Calculated properties

At the PBEsol level, RbYbBr3 (Pm-3m, #221) shows an ε∞ (isotropic average) of 3.080, a directionally averaged long-wavelength refractive index of 1.755 and a ne − no of 0.000.